Calculated properties

Task: estimate the r2SCAN result for Zr2NbAu (P4/mmm) (remark: without LO-TO splitting).
Answer: highest zone-center phonon frequency 198 cm⁻¹